Crystal & Space group & Theory & Result & observed \\
\hline
hexagonal InSc4SiC2 & #187 & r²SCAN & Fermi-level density of states 0.34 per eV per atom & - \\
CaSc$_{4}$Au$_{5}$ & P4/mmm & r²SCAN & hyperbolic bandwidth 0.00 eV; average interband ε₂ between 800 and 2500 nm 24 & - \\
Ba$_{14}$Rh$_{3}$Ag$_{6}$ & P3m1 & r²SCAN & Fermi-level density of states 0.65 per eV per atom & - \\
Bi$_{2}$Sn$_{3}$Se$_{6}$ & R-3m & r2SCAN+rVV10 & shear modulus 24.8 GPa; E 62.0 GPa; Poisson's ratio 0.25; ρ$_{calc}$ 6.76 g/cm³; incompressibility K 40.0 GPa; elastic anisotropy (universal index) 1.4 & Bi2Sn3Se6 (cubic, Fm-3m): density 6.5578 g/cm³ (calculated from X-ray cell) \\
CuS$_{2}$O$_{7}$ & P-1 & r2SCAN shifted to the HSE06 gap & long-wavelength refractive index 1.60; high-frequency relative permittivity 2.56; index of refraction at 589 nm 1.62; Δn (long-wavelength limit) 0.089; 589 nm birefringence 0.105; Abbe coefficient 43 & - \\
NaPdAlF$_{6}$ & P-31c & r²SCAN & energy above the ground-state hull 28 meV per atom; energy of cohesion 4.41 eV/atom; ρ$_{calc}$ 3.95 g/cm³ & - \\
BaCo2(AsO4)2 & R-3 & r2SCAN+U & net magnetization 0.46 μB/atom & - \\
Sc$_{4}$Mn$_{2}$Ga$_{3}$C$_{3}$ & C2/c & r²SCAN & Fermi-level density of states 0.17 per eV per atom & - \\